| Formula | Space group | System | Functional | Remark | Result |
|---|---|---|---|---|---|
| reaction MoO2Br2(g) + H2O(g) → Mo(s) + 3/2 O2(g) + 2 HBr(g) | - | - | ωB97M-V with measured sublimation enthalpies | this method missed its lab check | enthalpy of reaction at 298 K 6.30 eV |
| Cl atom transfer from adsorbed Ta(CH3)3Cl2 to the Al-terminated Al3Ta(110) surface, leaving Ta(CH3)3Cl* | - | - | r²SCAN+rVV10//rev-vdW-DF2 | this method puts whole depositions too far uphill; an adsorbed state has a lower form, perhaps behind a barrier | reaction energy with each species adsorbed separately -1.84 eV |
| interstitial molecular H2 in amorphous indium gallium oxide (In:Ga = 1:2) | - | mean over sites beside voids | HSE06 + transition-state theory with r²SCAN prefactors | a learned potential made the glass; not checked against measurements | log10 k, k in s⁻¹, for the lowest-barrier conversion H2 → one H on metal + one hydroxyl, charge state 0, 100 °C 3.5; log10 k, k in s⁻¹, for the lowest-barrier conversion H2 → one H on metal + one hydroxyl, charge state 0, 250 °C 6.0; log10 k, k in s⁻¹, for the lowest-barrier conversion H2 → one H on metal + one hydroxyl, charge state 0, 400 °C 7.4 |
| wurtzite GaN | P63mc | B on Ga's site next to a vacancy of N, charge +3, atom: Ga with 3 N at 1.86 to 1.87 Å, 2.3 Å from the defect | PBEsol ΔSCF on r²SCAN geometries | such values missed their lab check, which had only other elements | binding-energy shift of the Ga 2p photoemission peak from its position in the defect-free material 1.85 eV |
| a rearranged form of amorphous SiO2 with free OH, after adsorbing 4.1 HF per nm² | - | 1.45 nm² cell | r²SCAN+rVV10 | a rebuilt layer, which a real surface needn't reach; one patch of a glass that a learned potential made | number of cleaved back bonds in the supercell 13 |
| monoclinic zirconium oxide | - | H-F pair (H_i–F_i), charge +1, spin 1/2, about C1 symmetry, nucleus: Zr with 7 O at 2.05 to 2.28 Å, 4.29 Å from the atom with the most spin | HSE06 | the isotropic part lacks core polarization | ⁹¹Zr anisotropic hyperfine coupling constant b (A∥ = a + 2b) -2.80 MHz |
| polar orthorhombic (Pca21) ZrO2 with Nd on 6.25% of the cation sites and compensating vacancies on 1.56% of the O sites | - | stress-free, one quasi-random Zr30Nd2O63 cell, uniform polarization reversal with the polar and spacer layers swapping roles | PBEsol | the same calculation in r2SCAN+rVV10 missed its lab check; real films switch at far lower fields | homogeneous-switching coercive field from the path's steepest slope, forward 7.9 MV/cm; intrinsic E_c from the steepest slope of the path (backward) 3.7 MV/cm |
| coherently strained Zn film on bare ZrN(100) | - | - | RPBE | the same calculation in r2SCAN+rVV10 missed its lab check on wetting; a layer relaxed to another structure in this method | energy per atom to add ML 2, referenced to strain-free bulk metal 0.12 eV; energy per atom to add ML 3, referenced to strain-free bulk metal 0.12 eV |
| HF-treated Al2O3(0001) (alpha phase, bare before treatment, 5.1 molecules adsorbed per nm²) | - | 1.37 nm² cell | HSE06//r²SCAN+rVV10 | a rebuilt layer, which a real surface needn't reach | slab VBM vs. vacuum -9.06 eV; lowest unoccupied state of the slab, referenced to the vacuum level -2.99 eV |
| acac* + NH3* → Hacac* + NH2* on Ir(211) | - | Hacac: acetylacetone (enol), acac: acetylacetonate | RPBE//rev-vdW-DF2 | not checked against measurements | reaction energy with each species adsorbed separately 0.14 eV |
| a-InGaZnO4 model prepared by cooling at 270 K/ps | - | O atom (bonded to 2 In and 1 Zn; to 2 In and 2 Zn without the defect; 2.93 Å from the defect) at an O vacancy holding one H (charge -1; as H on metal; the missing O was bonded to 2 In and 1 Zn; nearest metals In at 1.9 Å, In at 2.0 Å, In at 2.6 Å, Ga at 3.2 Å and Ga at 3.3 Å) | r2SCAN | not checked against measurements; a learned potential made the glass; metals trap two of the electrons, and in HSE06 such forms are almost never as stable as charge +1; includes a lasting rearrangement of the glass; without the cell's charged background, about 0.2 eV higher per unit of positive charge; with the core hole its sign may differ | initial-state O 1s core-level binding energy shift relative to the O average in the defect-free film -0.50 eV; ΔE_B(O 1s, initial state) with respect to the same site in the defect-free cell 0.03 eV |
| BN | F-43m | interstitial H, charge -1, C3v symmetry, local vibrational mode: the highest of 2, mainly a stretch of B-H | r2SCAN | - | mode kinetic energy fraction on the defect H 0.96; fractional contribution to the mode kinetic energy from a B neighbour 1.18 Å away from the H of the defect 0.03; vibration angle of the defect's H atom from a ⟨111⟩ direction 0 deg |
| Ti in place of one Si atom 5.0 Å below the Ni/Si-terminated NiSi(010) surface | - | axes b < a < c | rev-vdW-DF2 | - | Ti height above the topmost atoms of the clean surface -4.88 Å; off-center displacement of Ti 0.27 Å; shortest Ti–Ni distance 2.35 Å; shortest Ti–Si distance 2.73 Å; q_Bader(Ti) 1.29 e; maximum atomic displacement d_max in the host 0.33 Å |
| polar o-phase (Pca21) Hf0.5Zr0.5O2 (001) film with 4 layers of metal ions and vacuum on both sides | - | polar axis c, Hf and Zr in alternate planes, with 1 × (F⁻ added on the positive face and O replaced by F on the negative face) per 26 Å² cell | r²SCAN+rVV10 | not checked against measurements | effective coordination number (ECoN) of cation layer 1 from the positive polar face 5.3; effective coordination number (ECoN) of cation layer 2 from the positive polar face 6.9; effective coordination number (ECoN) of cation layer 3 from the positive polar face 6.6; effective coordination number (ECoN) of cation layer 4 from the positive polar face 5.8 |
| wurtzite-structure (B4) CoO(0001) with 5.7 bridging OH per nm², standing in for the native oxide of cobalt | - | bis(ethylcyclopentadienyl)ruthenium adsorbed on a full inhibitor layer of aniline (bound by aniline + OH* → C6H6N* + H2O; 3.6 per nm²), 1.40 nm² cell | rev-vdW-DF2//r²SCAN+rVV10 | not checked against measurements; this method nearly closes the oxide's gap | molecular adsorption energy (negative if bound) -0.61 eV |
| amorphous In-Ga-Zn-O (In:Ga:Zn = 1:1:2) | - | Ga atom (bonded to 4 O; 3.38 Å from the defect) at interstitial H (charge -1; as a hydroxyl; nearest metals Ga at 2.4 Å, In at 2.7 Å, In at 2.8 Å, Zn at 3.0 Å and In at 3.0 Å) | r2SCAN | not checked against measurements; a learned potential made the glass; it may ionize in a larger cell; metals trap two of the electrons, and in HSE06 such forms are almost never as stable as charge +1; includes a lasting rearrangement of the glass; without the cell's charged background, about 0.2 eV higher per unit of positive charge; with the core hole its sign may differ | initial-state Ga 1s core-level binding energy shift relative to the Ga average in the defect-free film 0.04 eV; ΔE_B(Ga 1s, initial state) with respect to the same site in the defect-free cell 0.12 eV |
| amorphous In-Ga-Zn-O (In:Ga:Zn = 1:2:1) | - | O atom (neighbours Ga at 1.83 Å (which has 3 O), Ga at 1.90 Å (4 O), Zn at 2.04 Å (4 O); 2.46 Å from the defect) at an O vacancy holding two H (charge 0; as two H on metals; the missing O was bonded to 1 In, 2 Ga and 1 Zn; nearest metals Ga at 1.8 Å, Ga at 2.1 Å, In at 2.1 Å, Zn at 2.6 Å and Zn at 3.6 Å) | r²SCAN ΔSCF | not checked against measurements; a learned potential made the glass | O 1s chemical shift in binding energy, referenced to the average of all O sites in the defect-free film -0.45 eV |
| Ta in place of Ti at the 180° domain wall on (100) in tetragonal BaTiO3 | - | with a and b clamped to SrTiO3, charge +1, defect at (0.5, 0.5, 0.5) of the non-polar parent's cell, one defect per 65 Å² of wall | LDA on r²SCAN+rVV10 geometries | not checked against measurements; uncorrected for its images' field, which can attract the wall | trapping energy of the defect at the domain wall, positive if attractive 0.006 eV; absolute domain-to-domain energy difference of the defect 0.000 eV |
| Ge–Si bond oxidation in Ge(SiH3)(OH)2-SiH3 (SiGe model cluster) by aqueous HO2⁻ | - | 4 further explicit waters, etchant at 1 mol/L, multistep oxidation | ωB97M-V/SMD//B3LYP-D4 | this method missed its lab check | E_el(reactant complex) − E_el(separated reactants) -52.7 kJ/mol; E_el(TS1, Si-O formation) − E_el(separated reactants) -38.8 kJ/mol; electronic energy of the intermediate relative to the separated reactants (with the bond whole) -58.2 kJ/mol; electronic energy of the second transition state relative to the separated reactants (Ge-O forms, Ge-Si breaks, O-O breaks and H transfer) -36.5 kJ/mol; electronic energy of the product complex relative to the isolated reactants -527.5 kJ/mol |
| diamond cubic elemental silicon | - | Y interstitial (Y_i), charge +1, spin 1, about C3v symmetry, nucleus: Si with 4 Si at 2.31 to 2.35 Å, 4.87 Å from the atom with the most spin, mean of 3 alike | HSE06 | the ground state is unsure | Voronoi spin population of the atom 0.006 electrons; site-projected net spin of s character (PAW sphere) 0.002 electrons; PAW-sphere p spin population of the atom -0.002 electrons; d-projected spin magnetization within the atom's PAW sphere 0.001 electrons |
| Mo3Si (trimolybdenum silicide) | Pm-3n | substitutional F (F_Si) in the off-centre configuration | LAK + defect scattering theory | not checked against measurements | dρ_0/dc (c → 0) 14.6 μΩ cm per at.% |
| LaPdCd | P-62m | r2SCAN structure | r2SCAN | - | average carrier speed at the Fermi level 4.10 ×10⁵ m/s |
| dissociation of adsorbed AlHCl into adsorbed AlH and an adsorbed Cl atom on Al-terminated γ-TiAl(110) | - | - | RPBE//rev-vdW-DF2 | - | barrier height from the adsorbed reactant to the transition state 0.33 eV |
| clean Si0.5Ge0.5(100)-p(2×2) surface with buckled dimers | - | recoil ejection of Si from the surface, kick along the outward normal to the Si atom, which has 3 Si-Ge bonds to the surface and lies 0.88 Å below the highest atom, 1.22 nm² cell at 0 K, one trajectory after a recoil of 6.391 eV | r²SCAN molecular dynamics | - | strongest attractive force pulling the silicon atom back towards the surface 2.62 eV/Å; Si height change z − z_0 at the peak restoring force 0.71 Å; off-normal flight angle at the point of Si escape 37 deg; lateral kinetic energy of the Si atom as it clears the surface 0.09 eV; E_kin of the slab at the instant the ejected Si clears the surface 0.36 eV; maximum displacement magnitude among slab atoms when the Si recoil has just cleared the surface 0.58 Å |
| amorphous Al2O3 on an amorphous InGaZn4O7 substrate | - | O atom (bonded to 3 Al at 1.80 to 1.90 Å; 1.9 Å from the defect's centre; 3.8 Å into the amorphous Al2O3 from the interface) at an O vacancy (charge +2; 5.1 Å into the amorphous Al2O3 from the interface) in a stack | r²SCAN ΔSCF on HSE06 geometries | atoms' shifts narrowly missed their lab check; one small model of the interface; includes a wider rearrangement of the stack | XPS binding-energy shift of O 1s from the same atom's defect-free value 2.00 eV |
| an isolated pair of neutral N and Kr atoms | - | lowest electronic state found, relative to the separate atoms | scalar-relativistic Hartree-Fock | not checked against measurements | interaction energy ΔE_int at 1.5 Å 7.686 eV; interaction energy ΔE_int at 1.6 Å 6.345 eV; interaction energy ΔE_int at 1.8 Å 4.963 eV; interaction energy ΔE_int at 2 Å 2.923 eV; interaction energy ΔE_int at 2.2 Å 1.641 eV; interaction energy ΔE_int at 2.4 Å 0.895 eV |
| amorphous InZnO_x (In/Zn = 1/1) | - | O atom (bonded to 4 In; 2.81 Å from the defect) at interstitial H (charge +1; as a hydroxyl; nearest metals In at 2.6 Å, Zn at 2.6 Å, In at 2.7 Å, In at 2.9 Å and In at 3.0 Å) | r2SCAN | not checked against measurements; a learned potential made the glass; includes a lasting rearrangement of the glass; without the cell's charged background, about 0.2 eV higher per unit of positive charge; with the core hole its sign may differ | initial-state O 1s core-level binding energy shift relative to the O average in the defect-free film -0.31 eV; ΔE_B(O 1s, initial state) with respect to the same site in the defect-free cell -0.06 eV |
| N on O's site in amorphous In-Zn oxide (In:Zn = 2:1) | - | charge 0, with N bonded to In at 2.11 Å, In at 2.14 Å, In at 2.24 Å | r2SCAN | a learned potential made the glass | QTAIM charge of that N atom -1.13 e |
| hydrogen-terminated 4H-SiC (0001) with bilayer-height steps | - | reaction H* + H* → H2(g) (recombinative desorption) at an atom of a step's edge and a top atom bonded to it (C-H and Si-H), 2.62 nm² cell | transition-state theory on r²SCAN+rVV10 | this method missed its lab check on barriers | lg(k/s⁻¹) at 1100 °C 1.3; lg(k/s⁻¹) at 1350 °C 3.2; lg(k/s⁻¹) at 1600 °C 4.6 |
| clean Co(0001) surface | - | H2O adsorbed on a full inhibitor layer of bis(dimethylamino)dimethylsilane (bound by SiMe2(NMe2)2 → SiC6H17N2* + ½ H2; 0.7 per nm²), 1.47 nm² cell | r²SCAN+rVV10 | - | shift in the slab cell's dipole moment caused by adsorption (positive end towards vacuum counted as positive) 0.13 e Å; adsorption-induced work function change -0.16 eV; ZPE correction to the adsorption energy 0.07 eV; ΔS_ads (harmonic, 250 °C, 1 bar) -124 J/(mol K) |
| MoP (molybdenum monophosphide) | P-6m2 | H_i migration | PBEsol on rescaled r²SCAN geometries | not checked against measurements | activation barrier for 3D migration neglecting zero-point vibrational energy 1.72 eV; activation energy for three-dimensional migration including r2SCAN zero-point energy 1.73 eV |
| gaseous IrCp(CNMe) | - | name: (cyclopentadienyl)(methyl isocyanide)iridium | ωB97M-V//ωB97X-D3(BJ) | - | weight of Ir-centered 5d orbitals in the relaxed anion's excess-electron orbital 40 %; weight of C-centered 2p orbitals in the relaxed anion's excess-electron orbital 30 %; weight of Ir-centered 6s orbitals in the relaxed anion's excess-electron orbital 16 %; weight of N-centered 2p orbitals in the relaxed anion's excess-electron orbital 8 %; excess-electron orbital weight outside the occupied free-atom shells (relaxed anion) 4 %; r_rms (added-electron orbital, anion at its optimized geometry) 2.0 Å |